| crystal | symmetry | theory | result |
|---|---|---|---|
| CsFeMoO5 | Pnma | r2SCANh | calculated direct band gap 3.71 eV; theoretical density 3.59 g/cm^3; ΔE vs. competing phases 36 meV per atom |
| Ga₂GeO₅ | P1̄, #2 | r2SCAN meta-GGA | calculated direct band gap 3.42 eV |
| MgSe₄Y₂ | C2/m, #12 | HSE06 hybrid DFT | calculated direct band gap 2.78 eV; calculated SOC-corrected band gap 2.29 eV |
| pyrite-type N₂Si | - | HSE06 hybrid DFT | calculated direct band gap 7.32 eV |